Compound  Space group  Theory  net spin moment [μB/atom]
SnMgAsP  Cc  r2SCANh  0.00
RbScTe4  P4/nbm  r2SCANh  0.00
ZnMnCl4  P21/c  r2SCAN+U+rVV10  0.00
InBe2SbN4  Pmn21  r²SCAN  0.00
Ti2N  P4/nmm  r²SCAN  0.00
Al2Ca3O6  R3c  HSE  0.00
Sn2RhCa  Cmcm  r²SCAN  0.00
Sr2Ge  Fm-3m  HSE  0.00